Relaxed structures from a DFT study of Er on B's site in Al7BN8 (Cm)

They can include metastable forms and reference structures, such as a clean host or a free molecule. Learned potentials proposed many of the starting structures, and made any amorphous part.

A periodic cell (Al42B5ErN48), relaxed in r2SCAN with forces of up to 0.32 eV/Å left:
96
Lattice="9.7657 0 0.0055 4.8829 -9.1373 0.0027 -0.0177 0 -10.5579" pbc="T T T"
Al 0.009 -0.001 -10.551
Al 5.004 -6.078 -10.543
N 12.905 -6.094 -10.541
Al 9.887 -3.06 -10.539
N 8.022 -3.045 -10.543
N 3.113 -0.001 -10.497
Al 5.003 0 -10.545
N 10.412 -7.588 -9.696
Al 12.263 -7.592 -9.686
Al 7.374 -7.545 -9.732
Al 2.492 -1.594 -9.734
N 5.529 -1.55 -9.699
Al 7.379 -1.548 -9.689
N 5.486 -7.627 -9.627
Al 2.488 -4.625 -9.642
N 10.37 -4.598 -9.62
N 5.488 -4.54 -9.623
Al 7.371 -4.515 -9.639
N 10.37 -1.511 -9.624
N 8.08 -7.31 -8.042
N 3.198 -1.829 -8.042
Al 4.834 -7.58 -7.869
Al 9.927 -7.517 -7.92
Al 4.936 -4.594 -7.852
Al 5.045 -1.621 -7.923
Al 9.716 -1.558 -7.866
N 12.698 -7.492 -7.81
N 3.03 -4.793 -7.794
Al 9.82 -4.546 -7.848
N 7.914 -4.347 -7.79
N 7.814 -1.648 -7.814
N 5.539 -6.11 -7.001
N 10.603 -6.052 -6.986
B 12.21 -6.092 -7
Al 7.383 -5.966 -7.008
Al 2.499 -3.174 -7.011
N 5.719 -3.086 -6.99
B 7.326 -3.049 -7.002
N 10.421 -3.027 -6.998
N 0.45 0 -7.016
Er 2.635 0.001 -7.039
N 5.382 0 -6.992
Al 7.327 -0.002 -6.972
N 12.764 -6.098 -5.393
N 7.881 -3.042 -5.397
Al 4.889 -6.104 -5.277
N 7.998 -6.108 -5.261
Al 5.003 -3.054 -5.251
N 3.116 -3.031 -5.264
Al 9.772 -3.035 -5.274
Al 9.885 -6.085 -5.249
Al 0.011 -0.001 -5.223
N 7.908 -0.001 -5.22
Al 4.958 -0.001 -5.141
N 3.112 -0.002 -4.94
N 5.501 -4.604 -4.364
Al 7.382 -4.589 -4.375
Al 2.499 -4.55 -4.378
N 10.383 -4.535 -4.362
N 5.485 -7.601 -4.343
N 10.41 -7.59 -4.32
Al 12.265 -7.618 -4.334
N 5.527 -1.549 -4.322
Al 7.382 -1.522 -4.336
N 10.368 -1.537 -4.34
Al 7.376 -7.55 -4.244
Al 2.493 -1.59 -4.246
Al 4.957 -7.625 -2.559
Al 9.846 -7.584 -2.557
Al 4.962 -4.566 -2.588
Al 9.844 -4.572 -2.585
Al 4.962 -1.556 -2.558
Al 9.841 -1.514 -2.556
N 12.814 -7.746 -2.5
N 7.93 -4.679 -2.546
N 3.048 -4.462 -2.549
N 7.933 -1.396 -2.503
N 7.929 -7.441 -2.443
N 3.045 -1.701 -2.446
N 5.712 -6.084 -1.738
B 7.36 -6.063 -1.711
N 10.442 -6.071 -1.712
Al 12.279 -6.088 -1.704
B 2.477 -3.079 -1.714
N 5.559 -3.067 -1.714
Al 7.396 -3.053 -1.706
N 10.594 -3.053 -1.734
N 0.682 0 -1.711
Al 2.52 -0.002 -1.693
N 5.705 0 -1.746
B 7.351 -0.002 -1.72
N 7.87 -6.027 -0.176
N 2.987 -3.113 -0.178
N 7.9 -0.002 -0.133
Al 9.77 -6.079 -0.005
Al 4.886 -3.06 -0.007

A periodic cell (Al42B5ErN48, charge +2), relaxed in r2SCAN with forces of up to 0.19 eV/Å left:
96
Lattice="9.7657 0 0.0055 4.8829 -9.1373 0.0027 -0.0177 0 -10.5579" pbc="T T T"
Al 4.868 -9.115 -10.517
N 7.988 -9.097 -10.498
Al 9.893 -9.133 -10.522
Al 5.012 -6.073 -10.529
N 12.917 -6.09 -10.525
Al 4.889 -3.072 -10.546
Al 9.866 -3.063 -10.522
N 8.012 -3.007 -10.533
Al 2.414 -1.566 -10.059
Al 7.417 -7.438 -9.811
N 10.396 -7.57 -9.719
Al 12.229 -7.572 -9.689
Al 7.311 -1.546 -9.657
N 5.535 -7.626 -9.585
Al 2.489 -4.628 -9.615
N 10.374 -4.587 -9.617
N 5.512 -4.545 -9.613
Al 7.388 -4.486 -9.626
N 5.416 -1.556 -9.609
N 10.423 -1.493 -9.565
N 8.147 -7.185 -8.119
Al 4.723 -7.468 -7.89
Al 9.979 -7.501 -7.916
N 12.667 -7.37 -7.84
N 3.057 -4.681 -7.788
Al 4.964 -4.562 -7.838
Al 9.839 -4.522 -7.838
N 7.937 -4.316 -7.784
N 7.776 -1.674 -7.82
Al 9.629 -1.607 -7.844
Al 5.191 -1.523 -7.756
Er 7.091 -8.953 -7.519
N 3.391 -1.532 -7.141
N 4.991 -9.099 -7.036
Al 12.395 -9.082 -6.964
N 10.515 -9.039 -7.031
N 5.551 -6.108 -6.989
B 12.178 -6.067 -6.995
N 10.607 -6.003 -6.976
Al 7.399 -5.922 -7.03
B 7.33 -3.052 -6.999
N 10.445 -2.997 -6.975
N 5.747 -3.104 -6.949
Al 2.51 -3.165 -6.835
N 3.188 -0.573 -5.748
N 12.741 -6.159 -5.366
N 7.896 -3.033 -5.384
Al 4.867 -6.115 -5.27
N 8.002 -6.087 -5.285
Al 9.881 -6.106 -5.256
Al 4.997 -0.075 -5.327
Al 4.988 -3.105 -5.222
Al 9.776 -3.051 -5.248
N 7.905 -0.019 -5.158
Al 9.746 -0.028 -5.191
N 3.127 -3.229 -5.128
N 10.301 -7.674 -4.358
Al 7.385 -4.549 -4.381
Al 12.194 -7.667 -4.324
N 5.52 -7.64 -4.347
Al 12.228 -4.663 -4.295
N 5.519 -4.648 -4.336
N 10.357 -4.57 -4.338
Al 2.502 -1.71 -4.342
N 5.502 -1.562 -4.336
Al 7.357 -1.532 -4.322
N 10.396 -1.542 -4.336
Al 7.304 -7.321 -4.181
Al 9.86 -7.622 -2.563
Al 4.955 -4.562 -2.573
Al 9.828 -4.588 -2.573
Al 4.964 -1.55 -2.571
Al 9.845 -1.515 -2.555
N 12.795 -7.751 -2.496
Al 4.935 -7.639 -2.546
N 7.953 -7.491 -2.486
N 7.912 -4.677 -2.544
N 3.037 -4.473 -2.491
N 3.044 -1.652 -2.5
N 7.935 -1.396 -2.49
B 2.456 -3.131 -1.751
Al 7.386 -9.12 -1.743
N 5.712 -6.09 -1.732
N 10.438 -6.091 -1.73
Al 12.271 -6.105 -1.677
B 7.336 -5.971 -1.709
N 5.55 -3.057 -1.701
N 10.597 -3.056 -1.715
Al 7.386 -3.035 -1.7
N 0.669 -0.005 -1.676
N 5.71 -0.021 -1.724
B 7.347 -0.022 -1.715
N 7.888 -5.964 -0.233
N 3.013 -3.131 -0.166
N 7.881 -0.007 -0.089
Al 9.787 -6.061 -0.02

A periodic cell (Al42B5ErN48, charge -2), relaxed in r2SCAN with forces of up to 0.16 eV/Å left:
96
Lattice="9.7657 0 0.0055 4.8829 -9.1373 0.0027 -0.0177 0 -10.5579" pbc="T T T"
Al 9.855 -9.122 -10.539
Al 4.975 -6.096 -10.541
N 12.874 -6.084 -10.526
N 3.086 -0.009 -10.477
Al 7.37 -1.544 -9.757
Al 7.354 -7.564 -9.692
N 10.384 -7.574 -9.677
Al 12.237 -7.573 -9.653
Al 7.363 -4.513 -9.709
Al 2.482 -1.604 -9.729
N 5.513 -1.544 -9.72
N 5.466 -7.636 -9.614
Al 2.479 -4.611 -9.638
N 10.366 -4.587 -9.619
N 5.476 -4.548 -9.646
N 10.362 -1.518 -9.621
N 8.059 -7.331 -7.995
N 3.186 -1.842 -8.041
Al 4.819 -7.58 -7.86
Al 9.907 -7.526 -7.898
Al 4.93 -4.598 -7.87
N 7.901 -4.368 -7.873
Al 5.035 -1.62 -7.942
N 7.801 -1.634 -7.891
Al 9.694 -1.572 -7.868
N 12.687 -7.488 -7.784
N 3.021 -4.792 -7.79
Al 9.806 -4.533 -7.848
B 7.322 -3.052 -7.08
N 5.532 -6.107 -7.002
N 10.588 -6.051 -6.984
B 12.204 -6.098 -6.989
Al 7.38 -5.942 -6.986
Al 2.483 -3.178 -6.989
N 5.692 -3.093 -7.038
N 10.406 -3.028 -6.974
N 0.41 -0.004 -7.015
Er 2.597 -0.026 -6.995
N 5.38 -0.012 -6.991
Al 7.324 -0.032 -6.96
N 7.842 -3.035 -5.614
N 12.77 -6.104 -5.39
Al 4.906 -6.088 -5.265
Al 5.033 -3.052 -5.263
N 3.132 -3.028 -5.258
N 7.994 -6.059 -5.235
Al 9.874 -6.078 -5.238
Al 9.7 -3.034 -5.213
N 7.892 -0.042 -5.196
Al 9.753 -0.002 -5.206
Al 4.982 -0.011 -5.128
N 8.016 -9.124 -4.906
N 5.52 -4.592 -4.367
N 10.407 -4.55 -4.369
Al 2.508 -4.547 -4.363
N 10.395 -1.511 -4.36
N 5.48 -7.601 -4.342
N 10.403 -7.586 -4.314
Al 12.259 -7.634 -4.321
Al 7.446 -4.451 -4.292
Al 7.445 -1.656 -4.255
N 5.546 -1.556 -4.321
Al 7.376 -7.519 -4.224
Al 2.502 -1.586 -4.229
Al 4.933 -7.649 -2.553
Al 5.002 -4.577 -2.587
Al 9.742 -4.501 -2.614
Al 9.735 -1.583 -2.594
Al 5.002 -1.541 -2.553
N 12.795 -7.667 -2.493
Al 9.82 -7.558 -2.545
N 3.074 -4.444 -2.539
N 7.911 -7.512 -2.419
N 7.861 -4.897 -2.443
N 3.071 -1.704 -2.435
N 7.864 -1.176 -2.403
Al 7.475 -3.05 -1.909
N 10.549 -9.086 -1.719
B 12.222 -9.059 -1.693
N 5.673 -6.133 -1.714
B 7.348 -6.138 -1.683
N 10.414 -6.025 -1.721
Al 12.252 -6.039 -1.704
B 2.492 -3.074 -1.714
N 5.595 -3.066 -1.735
N 10.633 -3.051 -1.718
N 0.652 -0.043 -1.721
Al 2.492 -0.041 -1.683
N 3.008 -3.112 -0.168
N 12.765 -9.082 -0.088
N 7.856 -6.078 -0.131
N 8.033 -3.043 -0.07
Al 9.754 -6.067 -0.013
Al 4.911 -3.062 -0.043
Al 9.892 -3.056 -0.001
Al 0.008 -0.008 0

A periodic cell (Al42B5ErN48, charge -1, atomic moments summing to 0.4 μB), relaxed in r2SCAN with forces of up to 0.14 eV/Å left:
96
Lattice="9.7657 0 0.0055 4.8829 -9.1373 0.0027 -0.0177 0 -10.5579" pbc="T T T"
Al -0.004 -0.004 -10.554
Al 9.865 -9.129 -10.539
Al 4.984 -6.088 -10.542
N 12.884 -6.089 -10.533
Al 9.876 -3.056 -10.546
N 3.095 -0.005 -10.486
Al 7.36 -7.555 -9.714
N 10.393 -7.579 -9.687
Al 12.245 -7.581 -9.668
Al 7.362 -4.513 -9.675
Al 2.484 -1.599 -9.732
N 5.517 -1.547 -9.71
Al 7.371 -1.544 -9.721
N 5.472 -7.631 -9.621
Al 2.479 -4.618 -9.64
N 10.364 -4.591 -9.619
N 5.477 -4.544 -9.635
N 10.362 -1.514 -9.621
N 8.066 -7.317 -8.021
N 3.189 -1.842 -8.044
Al 4.821 -7.579 -7.866
Al 9.913 -7.523 -7.909
Al 4.929 -4.597 -7.861
Al 5.037 -1.62 -7.932
N 7.804 -1.641 -7.852
Al 9.7 -1.566 -7.867
N 12.689 -7.489 -7.796
N 3.02 -4.793 -7.791
Al 9.809 -4.537 -7.848
N 7.902 -4.357 -7.833
N 5.53 -6.109 -7.001
N 10.59 -6.051 -6.986
B 12.201 -6.095 -6.997
Al 7.376 -5.954 -6.998
Al 2.486 -3.177 -6.997
N 5.7 -3.09 -7.014
B 7.319 -3.051 -7.041
N 10.409 -3.027 -6.983
N 0.419 -0.001 -7.015
Er 2.606 -0.014 -7.012
N 5.375 -0.007 -6.991
Al 7.318 -0.017 -6.967
N 7.855 -3.039 -5.516
N 12.762 -6.101 -5.39
Al 4.893 -6.094 -5.27
Al 5.013 -3.053 -5.257
N 3.12 -3.031 -5.259
Al 4.876 -9.136 -5.214
N 7.991 -6.085 -5.249
Al 9.875 -6.084 -5.244
Al 9.733 -3.035 -5.24
N 7.894 -0.021 -5.208
Al 4.966 -0.007 -5.134
N 8.002 -9.132 -4.913
N 5.509 -4.596 -4.366
Al 2.499 -4.549 -4.369
N 10.39 -4.546 -4.366
N 10.376 -1.521 -4.352
N 5.477 -7.6 -4.342
N 10.401 -7.589 -4.315
Al 12.256 -7.625 -4.325
Al 7.41 -4.529 -4.338
N 5.534 -1.553 -4.32
Al 7.41 -1.585 -4.296
Al 7.37 -7.534 -4.231
Al 2.491 -1.59 -4.235
Al 4.941 -7.637 -2.555
Al 4.978 -4.572 -2.587
Al 9.79 -4.533 -2.6
Al 4.978 -1.546 -2.554
Al 9.784 -1.55 -2.575
N 12.8 -7.703 -2.495
Al 9.828 -7.57 -2.548
N 7.888 -4.806 -2.488
N 3.059 -4.451 -2.542
N 7.915 -7.477 -2.428
N 3.055 -1.702 -2.439
N 7.891 -1.265 -2.442
Al 7.436 -3.049 -1.808
N 10.563 -9.109 -1.729
B 12.225 -9.096 -1.703
N 5.685 -6.109 -1.724
B 7.35 -6.1 -1.697
Al 12.261 -6.061 -1.704
N 10.423 -6.045 -1.717
B 2.483 -3.075 -1.712
N 5.577 -3.066 -1.727
N 10.611 -3.051 -1.721
N 0.662 -0.023 -1.716
Al 2.501 -0.022 -1.686
N 7.859 -6.052 -0.153
N 2.997 -3.113 -0.173
N 12.769 -9.108 -0.107
Al 9.758 -6.071 -0.01
Al 4.898 -3.061 -0.028
N 8.031 -3.043 -0.03

A periodic cell (Al105B14ErN120), relaxed in r2SCAN with forces of up to 0.10 eV/Å left:
240
Lattice="9.7746 -9.1373 5.2844 -9.7746 -9.1373 -5.2844 4.8652 -9.1373 -10.5552" pbc="T T T"
N -1.701 -20.13 -13.334
N -1.701 -16.421 -13.333
Al -4.932 -16.693 -13.158
Al 0.044 -22.882 -13.128
Al 0.044 -13.668 -13.128
N 0.84 -21.367 -12.269
Er -2.273 -18.278 -12.316
N 0.478 -18.274 -12.271
N -4.246 -15.223 -12.277
N 0.84 -15.182 -12.268
Al -2.402 -15.082 -12.281
N 2.98 -21.332 -10.668
N 2.98 -15.218 -10.668
N -1.926 -12.176 -10.671
Al -4.914 -15.233 -10.558
Al -0.032 -12.178 -10.551
N 3.114 -24.365 -10.529
Al 0.112 -21.325 -10.524
Al 4.87 -21.327 -10.546
N 3.079 -18.275 -10.537
N -1.776 -15.244 -10.537
Al 0.112 -15.225 -10.524
Al 4.87 -15.224 -10.546
N 3.114 -12.184 -10.529
Al 4.865 -9.138 -10.54
Al 0.047 -18.275 -10.417
N -1.796 -18.275 -10.195
Al 2.45 -10.698 -9.652
N 5.488 -25.904 -9.629
Al 2.472 -22.877 -9.638
N 5.491 -22.822 -9.627
N 0.641 -19.813 -9.598
Al 2.505 -19.786 -9.625
N 5.465 -19.818 -9.629
Al 2.505 -16.764 -9.625
N -4.301 -16.728 -9.625
N 0.641 -16.738 -9.598
N 5.465 -16.732 -9.628
N -4.284 -13.738 -9.643
Al -2.404 -13.732 -9.638
N 0.59 -13.674 -9.629
Al 2.473 -13.673 -9.638
N 5.49 -13.729 -9.627
N 0.58 -10.682 -9.637
N 5.488 -10.646 -9.629
Al -2.414 -16.675 -9.511
Al 4.932 -22.841 -7.853
Al -4.823 -13.702 -7.865
Al 4.931 -13.709 -7.854
Al -4.82 -10.673 -7.865
Al 4.844 -10.719 -7.873
Al 0.064 -10.646 -7.852
N 3.018 -22.961 -7.798
N 7.902 -22.603 -7.785
N 7.903 -19.896 -7.794
Al 0.063 -19.824 -7.828
Al 4.94 -19.781 -7.844
Al 9.82 -19.799 -7.846
N 3.029 -19.672 -7.784
N 3.029 -16.879 -7.784
Al 4.94 -16.769 -7.843
Al 9.82 -16.751 -7.846
Al 0.063 -16.727 -7.828
N 7.903 -16.654 -7.794
N 7.902 -13.947 -7.785
N -1.858 -13.831 -7.795
Al 0.053 -13.719 -7.848
N 3.017 -13.589 -7.798
N -6.737 -10.785 -7.81
N 2.961 -10.827 -7.809
N -1.855 -10.534 -7.799
N 2.961 -7.448 -7.809
N -1.859 -16.578 -7.708
N 0.648 -21.332 -6.971
Al 2.487 -21.321 -6.97
N 5.685 -21.31 -7.01
B 7.33 -21.292 -7.011
N 10.416 -21.304 -6.979
N 0.803 -18.276 -7.005
B 2.443 -18.275 -6.989
N 5.527 -18.275 -6.982
Al 7.363 -18.275 -6.967
N 10.58 -18.275 -7
B 7.331 -15.258 -7.012
N -4.08 -15.229 -7.004
B -2.435 -15.235 -6.96
N 0.649 -15.219 -6.971
Al 2.487 -15.23 -6.971
N 5.685 -15.24 -7.01
N 10.417 -15.245 -6.979
Al 7.372 -12.33 -6.996
B -7.313 -12.217 -7.02
N -4.23 -12.189 -7.014
Al -2.391 -12.185 -6.985
N 0.793 -12.19 -7.007
B 2.414 -12.18 -7.005
N 5.528 -12.19 -6.993
N -4.069 -9.137 -7.029
B -2.43 -9.137 -7.009
N 0.666 -9.138 -6.997
Al 2.517 -9.138 -6.977
N 5.304 -9.137 -7.014
N -6.785 -12.236 -5.492
N 2.966 -18.275 -5.396
N 12.735 -18.275 -5.375
N -1.92 -15.217 -5.363
N 7.848 -15.236 -5.387
N 2.958 -12.175 -5.399
N -1.882 -9.137 -5.422
N 2.958 -6.1 -5.399
Al 5.005 -21.32 -5.251
Al 4.867 -18.275 -5.268
Al -0.019 -15.226 -5.259
Al 5.005 -15.23 -5.251
Al 9.742 -15.235 -5.267
Al -4.883 -12.19 -5.299
N -1.754 -12.196 -5.26
Al 0.113 -12.194 -5.253
Al 4.86 -12.179 -5.273
N 7.998 -12.17 -5.253
Al -4.739 -9.138 -5.268
Al 0.008 -9.138 -5.285
Al 0.112 -6.082 -5.253
N 3.129 -21.323 -5.25
Al 0.119 -18.275 -5.242
N 8.001 -18.275 -5.245
Al 9.871 -18.275 -5.25
N 3.128 -15.227 -5.25
N -6.636 -9.138 -5.237
N 3.038 -9.137 -5.208
Al 4.89 -9.137 -5.203
Al -7.267 -10.729 -4.478
Al -7.267 -7.546 -4.478
N 0.606 -19.825 -4.35
Al 2.488 -19.831 -4.364
N 5.489 -19.772 -4.355
Al 7.368 -19.764 -4.355
N 5.489 -16.777 -4.356
Al 7.368 -16.785 -4.355
N 0.606 -16.726 -4.35
Al 2.488 -16.719 -4.363
N 10.354 -16.731 -4.352
Al 12.225 -16.714 -4.368
N -4.292 -13.68 -4.35
Al -2.405 -13.666 -4.352
N 0.607 -13.731 -4.351
Al 2.485 -13.732 -4.374
N 5.489 -13.674 -4.359
Al 7.37 -13.681 -4.354
N -4.214 -10.689 -4.413
Al -2.354 -10.684 -4.397
N -4.215 -7.586 -4.413
Al -2.355 -7.59 -4.396
N 0.607 -4.545 -4.35
Al 2.484 -4.543 -4.374
Al -2.397 -16.782 -4.349
N 10.364 -13.739 -4.345
N 5.474 -10.684 -4.34
N 0.571 -10.644 -4.343
Al 2.447 -10.64 -4.343
N 0.571 -7.631 -4.343
Al 2.447 -7.635 -4.343
Al 7.36 -10.737 -4.228
Al 0.074 -16.763 -2.571
Al 9.838 -16.766 -2.567
Al 4.954 -16.739 -2.581
Al 0.071 -13.692 -2.577
Al 4.951 -13.709 -2.58
Al 9.826 -13.694 -2.564
Al -4.719 -10.765 -2.647
Al 0.039 -10.667 -2.565
Al 4.933 -10.649 -2.558
Al 0.039 -7.608 -2.565
Al 4.933 -7.624 -2.558
Al -4.719 -7.509 -2.647
Al 0.07 -4.583 -2.577
N -1.844 -16.881 -2.509
N 7.919 -16.878 -2.514
N 3.037 -16.627 -2.525
N 3.032 -13.809 -2.542
N -1.843 -13.583 -2.513
N 7.916 -13.581 -2.511
N -1.888 -10.773 -2.516
N 3.019 -10.531 -2.511
N 3.02 -7.743 -2.511
N -1.888 -7.502 -2.516
N -1.843 -4.692 -2.513
N 3.032 -4.465 -2.542
N 7.915 -10.834 -2.424
N 0.662 -18.275 -1.702
Al 2.506 -18.275 -1.704
Al -2.384 -15.234 -1.7
N 0.818 -15.222 -1.74
B 2.462 -15.195 -1.736
N 5.545 -15.222 -1.729
Al 7.383 -15.227 -1.701
N 10.567 -15.223 -1.723
B 12.188 -15.232 -1.721
B -2.425 -12.219 -1.697
N 0.647 -12.177 -1.711
Al 2.49 -12.177 -1.703
N 5.694 -12.182 -1.719
B 7.339 -12.177 -1.676
Al -2.459 -9.137 -1.699
N 0.804 -9.137 -1.729
B 2.44 -9.137 -1.709
N 5.538 -9.137 -1.705
Al 7.38 -9.137 -1.67
B -2.426 -6.056 -1.697
N 0.647 -6.098 -1.711
Al 2.489 -6.098 -1.703
N 0.817 -3.053 -1.74
Al -2.384 -3.041 -1.7
N 2.99 -15.176 -0.207
N 7.854 -12.195 -0.079
N 2.972 -9.137 -0.116
Al 0.123 -15.22 0.018
Al 4.892 -15.223 -0.015
N 8.019 -15.216 0.024
N 3.127 -12.167 0.023
Al 5.004 -12.178 0.032
Al 9.755 -12.188 0.025
Al 0.106 -9.138 0.022
Al 4.874 -9.137 0.012
N 3.127 -6.108 0.024
Al 5.004 -6.096 0.032
Al 0.123 -3.055 0.018
N 8.016 -9.137 0.052
Al 2.505 -13.659 0.91
N 5.482 -13.732 0.934
Al 7.37 -13.745 0.932
Al 2.486 -10.682 0.919
N 5.495 -10.633 0.933
Al 7.377 -10.63 0.936
Al 2.486 -7.593 0.92
N 5.495 -7.642 0.933
Al 2.505 -4.616 0.911
Al 9.849 -10.649 2.713
N 7.931 -10.532 2.776
B 7.345 -9.137 3.575
